{"compound": "(001) facet of monoclinic-phase HfO2, fluorinated to 7.6 bridging F per nm²", "system": "surface Hf atom (bonded to 4 O and 2 F, and to Cl of the adsorbate; 1.0 Å below the adsorbate-free surface's top heavy atom) beside intact adsorbed SiMe3Cl, coverage 0.95 × 10¹⁴ cm⁻²", "method": "r²SCAN ΔSCF on r²SCAN+rVV10 geometries", "remark": "its lab check passed, but had no case like this; one of several forms of this termination; the surface is metastable, as it has a lower form; at best metastable, as a reacted form is lower; less sure for a transition metal in a compound", "core-level Hf 4f7/2 binding-energy shift (relative to the substrate's own line) [eV]": 0.12, "initial-state part of the Hf 4f7/2 shift (relative to the substrate's own line) [eV]": -0.10, "final-state (screening) part of the Hf 4f7/2 shift (relative to the substrate's own line) [eV]": 0.22}